Simulation summary

compound	symmetry	theory	density ρ [g cm⁻³]	decomposition energy ΔEd (compound minus competing phases) [meV atom⁻¹]	cohesive energy per atom [eV per atom]	density of states at the Fermi energy [per eV per atom]
LiRhAl2	Fm-3m, cubic	r²SCAN+rVV10	5.08	-26	4.46	0.35